When interstitial H in amorphous In-Ga-Zn oxide (In:Ga:Zn = 1:2:1) (Fermi level at the conduction band minimum, against ½H2) is calculated with DD-PBE0 (remark: a learned potential made the glass; the activation energy is too high, to judge by measurements), the σ(E_f,min + Em,LR) over samples, q = +1 is 0.14 eV.